{"compound": "Y3Sc5O4", "space_group": "C2", "method": "GGA-PBEsol", "density of states within about 0.4 eV of the Fermi level [states/eV per atom]": 0.743}
{"compound": "TaNbWZn", "space_group": "I4/mmm", "method": "N12", "density of states within about 0.4 eV of the Fermi level [states/eV per atom]": 0.528, "shear modulus (Hill average) [GPa]": 72.11, "Young's modulus (Hill average) [GPa]": 192.7, "highest zone-centre vibration of the computed cell [cm⁻¹]": 222.9, "energy of mixing from Nb2WZn and Ta2WZn in the P4/mmm structure [meV/atom]": 0.882, "Poisson's ratio (Hill average)": 0.336}
{"compound": "TiPd2Zn", "space_group": "I4/mmm", "method": "r²SCAN", "density of states within about 0.4 eV of the Fermi level [states/eV per atom]": 0.719}
{"compound": "TaTi2N3", "space_group": "P31m", "method": "HSE", "density of states within about 0.4 eV of the Fermi level [states/eV per atom]": 0.499}